First-principles data

| crystal | symmetry | method | density of states within about 0.2 eV of the Fermi level [states/eV per atom] | mean Fermi velocity [10⁵ m/s] |
|---|---|---|---|---|
| fluorite-type Al2Pt | Fm-3m | HSE06 | 0.336 | 11.73 |
| ZnLaSbN | R3m | HSEsol+SOC | 0.289 | 6.838 |